Computed values

PtAl<sub>3</sub> in Pnma
functional: r²SCAN
atomic volume: 16.3 Å^3/atom